Ga2B2N2SbAs (No. 8) by optB88-vdW (remark: doubtful: it includes the strain energy of another functional's geometry) -> energy of mixing from GaBNSb and GaBNAs in the P3m1 structure 20.29 meV/atom